a learned potential, which relaxed it where DFT didn't run on ReSiB [Pnma, #62] finished: V (MLIP-relaxed) = 12.09 A^3/atom, ML-potential formation energy at its own relaxed geometry = 0.095 eV/atom, energy above the convex hull after relaxation with a machine-learned potential alone = 473 meV/atom